| Formula | Space group | Functional | Remark | Mixing enthalpy with respect to Pmmm PbCdSn2Se4 and Pmmm PbCdSn2Te4 [meV per atom] |
|---|---|---|---|---|
| PbCdSn2Te2Se2 | Pmmm | WC | doubtful: it includes the strain energy of another functional's geometry | 41.16 |